Simulation summary

With DFT-PBEsol, we obtain for the band of the S-H stretch of weakly hydrogen-bonded SH bonded to Mo (one mode per cell) at the reacting site after the step O-MoOCl3* + H2S → O-MoOCl2(SH)* + HCl (earlier: MoOCl4 binds at O-H and loses Cl as HCl) on (101) surface of α-cristobalite SiO₂ with 4.9 Q³ silanols/nm² (1.6 nm² cell) (remark: such values missed their lab check in r2SCAN+rVV10; the product may have lower forms) a vibrational frequency in the harmonic approximation of 2538 cm^-1.